Al(111) with 25% of its top-layer atoms replaced by Au was studied in r²SCAN+rVV10 (remark: the added element's arrangement is assumed), where its d-band center of surface-layer Au relative to the Fermi level equals -5.10 eV.
A Zn atom (bonded to 4 O; 3.19 Å from the defect) at an O vacancy (charge +2; the missing O was bonded to 3 In and 1 Zn; nearest metals In at 2.3 Å, In at 2.4 Å, In at 2.7 Å, Zn at 2.8 Å and Zn at 3.2 Å) in amorphous In-Zn oxide (In:Zn = 1:5) was studied in DFT-r2SCAN (remark: such values missed their lab check; a learned potential made the glass), where its C_Q(⁶⁷Zn) equals 24.2 MHz and its asymmetry parameter η of the electric field gradient tensor equals 0.32.
Within r²SCAN on HSE06 geometries, the Ge_Zr–Ti_Zr center in m-zirconium oxide (charge +1, spin 1/2, about C1 symmetry, nucleus: O with 3 Zr at 2.06 to 2.16 Å, 2.78 Å from the atom with the most spin) (remark: a lower, rearranged state exists; in a test radical the isotropic part was over 25% off the all-electron value) is found to have an isotropic part of the ¹⁷O hyperfine tensor of -6.39 MHz and an anisotropic ¹⁷O hyperfine coupling constant b (A∥ = a + 2b) of -5.80 MHz.
Within LAK on r²SCAN geometries, an O atom (bonded to 2 In and 2 Zn at 2.01 to 2.20 Å) in In-Zn-O in the amorphous phase (In:Zn at. ratio 2:1) (no defects, quench #5) (remark: such values missed their lab check; a learned potential made the glass) is found to have a nuclear quadrupole coupling constant C_Q of ¹⁷O of 1.00 MHz.